DFT results

At the EV93 level, Cu2GeS3 (Cmc21) shows an electron effective mass of 0.18 m_0.

At the DFT (PBEsol) level, NaMgSb (F-43m) shows an electron effective mass of 0.09 m_0.

According to r²SCAN+rVV10, Co$_{4}$Sb$_{3}$AsS$_{4}$ (P1) has an electron effective mass of 2.41 m_0.

At the DFT (PBEsol) level, In2GaAlP3Sb (Cm) (remark: doubtful: the gap is so narrow that the bands may be inverted) shows an electron effective mass of 0.08 m_0.

At the DFT (r2SCAN) level, ordered Cd$_{0.25}$Hg$_{0.25}$Zn$_{0.5}$Te (P3m1) shows an electron effective mass of 0.07 m_0.

According to revTPSS, NbAlO$_{4}$ (P2$_{1}$2$_{1}$2) has an electron effective mass of 1.24 m_0.

At the hybrid DFT (HSE06) level, trigonal lithium aluminum diselenide (P-3m1) shows an electron effective mass of 0.35 m_0.

According to rSCAN, ordered In$_{0.5}$Al$_{0.5}$N (P3m1) has an electron effective mass of 0.18 m_0.